Calculated properties

## wurtzite AlN [P63mc], O on N's site next to Si on Al's site, charge +1, spin 1/2, about Cs symmetry, nucleus: Si with 3 N at 1.78 Å, part of the defect and with the most spin
PBEsol on HSE06 geometries results
remark: this charge is never the stable one; the isotropic part lacks core polarization
isotropic ²⁹Si hyperfine coupling a: -805 MHz
axial ²⁹Si hyperfine coupling b (A∥ = a + 2b): -53.7 MHz

## clean TiN(100), one impact of a neutral 25 eV Kr atom, incident along the normal, aimed at a point 0.1 Å from the highest Ti atom, on a line that passes 0.10 Å from Ti 0.2 Å below the top and 0.10 Å from N 2.2 Å below the top, slab at 0 K, depths below the host's highest atom, negative above it
r²SCAN molecular dynamics results
remark: one trajectory, not a mean
gain in potential energy (at 242.8 fs): 7.81 eV
gain in potential energy (at 367.8 fs): 5.18 eV

## initially bare Mo(110), then modified (added N: 3.6 per nm²), recoil ejection of MoN from the surface, kick along the outward normal to the group MoN as a whole with ligands that it shared with its neighbours, which has 10 Mo-Mo and 2 N-Mo bonds to the surface and whose Mo lies 1.08 Å below the highest atom, 0.84 nm² cell at 0 K, one trajectory after a recoil of 10.93 eV, the departing fragment being the kicked atoms with any ligands that hung on them, less any that have broken away
r²SCAN molecular dynamics results
greatest force pulling the departing fragment back: 4.82 eV/Å
rise of the departing fragment at the greatest force: 0.74 Å

## the W adatom on Si-terminated C11b WSi2(101), ideal cut, lowest-energy termination
DFT-PBEsol results
remark: not checked against measurements; this ideal face wouldn't be stable in equilibrium; may not be converged with the cell's size
effective formation energy (against the bulk, stoichiometric crystal at 300 °C): 2.23 eV

## amorphous InGaZnO_x (In/Ga/Zn molar ratio 1/3/6), O atom (bonded to 1 In and 2 Ga; 3.82 Å from the defect) at an O vacancy holding one H (charge +1; as H on metal; the missing O was bonded to 1 Ga and 3 Zn; nearest metals Zn at 1.6 Å, Ga at 2.3 Å, Zn at 2.5 Å, Ga at 3.0 Å and Zn at 3.2 Å)
DFT-r2SCAN results
remark: not checked against measurements; a learned potential made the glass; without the cell's charged background, about 0.2 eV higher per unit of positive charge; with the core hole its sign may differ
initial-state O 1s binding-energy shift (relative to its element's mean in the defect-free film): 0.34 eV
initial-state O 1s binding-energy shift (relative to the same atom without the defect): 0.12 eV

## Ge at the [12̄10](101̄2) STGB in hcp Ru (tilt axis [12̄10], boundary plane (101̄2)), one solute atom per 0.69 nm²
RPBE results
remark: only its sign in r2SCAN was checked against measurements
Rice-Wang change in the work of separation per solute atom (negative if embrittling) (solute left where the cleavage finds it): -0.55 eV

## beta-Si₃N₄ [P6₃/m, #176], O-vacancy pair (ON–VN), on the N site with 3 Si neighbours at a mean 1.73 Å and the N site with 3 Si neighbours at a mean 1.74 Å, net spin 1 μB at charge -1 and 0 μB at charge -2
HISS results
remark: such values missed their lab check
relaxation energy (charge -1, from the geometry of charge -2): 1.04 eV
Huang Rhys factor (charge -1, from the geometry of charge -2): 26
effective phonon energy (charge -1, along the -1/-2 configuration coordinate): 34 meV
relaxation energy (charge -2, from the geometry of charge -1): 0.88 eV
Huang Rhys factor (charge -2, from the geometry of charge -1): 20
effective phonon energy (charge -2, along the -1/-2 configuration coordinate): 37 meV

## tetragonal (P42/nmc) ZrO2 with Ca on 6.25% of the cation sites and Nb on 12.5% of the cation sites, stress-free, one quasi-random Zr26Nb4Ca2O64 cell
DFT (LDA) results
remark: the same calculation in r2SCAN+rVV10 missed its lab check; the cell is held, and may deform if free; linear only in small fields; functionals disagree widely
mean static permittivity (at fixed strain): 42.6
lowest principal static permittivity (at fixed strain): 24.2
middle principal static permittivity (at fixed strain): 50.6
highest principal static permittivity (at fixed strain): 53.1

## Si-N bond-breaking reaction in wet etching of silicon nitride by aqueous H₃PO₄ plus H₃O⁺ (cluster model Si(NHSiH₃)(NH₂)₂-NHSiH₃), 3 further explicit waters, etchant at 1 mol/L, its parts already together, associative path
LC-ωPBE-D3(BJ)/SMD//B3LYP-D4 results
remark: this method missed its lab check
Gibbs energy of the reactant complex relative to the separated reactants (25 °C): -30.7 kJ/mol
Gibbs energy of the first transition state relative to the separated reactants (Si-O forms, 25 °C): -16.7 kJ/mol
Gibbs energy of the first intermediate relative to the separated reactants (adduct, 25 °C): -90.1 kJ/mol
Gibbs energy of the second transition state relative to the separated reactants (H transfer, 25 °C): -66.2 kJ/mol
Gibbs energy of the second intermediate relative to the separated reactants (adduct, 25 °C): -78.5 kJ/mol
Gibbs energy of the third transition state relative to the separated reactants (H transfer, 25 °C): -58.0 kJ/mol

## hydroxylated β-Ga2O3(010), with 5.8 terminal OH and 5.8 bridging OH per nm², reaction O-H* + SiH2Cl2 → O-SiH2Cl* + HCl (first ligand exchange), 1.37 nm² cell
r²SCAN+rVV10 results
remark: not checked against measurements
reaction energy (from the separated reactants to the separated products, at the best site found): -0.55 eV

## α-cristobalite SiO2(101) with 4.9 single silanols per nm², reaction O-Zr(NEtMe)3* + N2H4 → O-Zr(NEtMe)2(NHNH2)* + HNEtMe (co-reactant's ligand exchange; following O-H* + Zr(NEtMe)4 → O-Zr(NEtMe)3* + HNEtMe; the grafted Zr is bonded to one O and one OH of the surface), 1.63 nm² cell
transition-state theory on RPBE//r²SCAN+rVV10 results
remark: r2SCAN+rVV10 missed its lab check on barriers; a barrierless path may exist; a higher saddle may lie on the way; a lower path may exist
log10 of the rate constant of crossing the barrier in s⁻¹ (from the adsorbed state, 100 °C): 0.5
log10 of the rate constant of crossing the barrier in s⁻¹ (from the adsorbed state, 200 °C): 2.9
log10 of the rate constant of crossing the barrier in s⁻¹ (from the adsorbed state, 300 °C): 4.5
log10 of the rate constant of crossing the barrier in s⁻¹ (from the adsorbed state, 400 °C): 5.7

## uncovered (0001) face of titanium, F atom (in C5HF4O2; bonded to C; one of 4 alike) of reacted hexafluoroacetylacetone (enol) (split into C5HF4O2 (on Ti), 2 × F (on Ti) and H (on Ti)), coverage 0.84 per nm²
RPBE ΔSCF on r²SCAN+rVV10 geometries results
remark: not checked against measurements; other products may be lower
core-level F 1s binding-energy shift (relative to F bonded to C in gaseous Hhfac, a mean over 6 such atoms, after adding the adsorbate-free surface's work function): -2.06 eV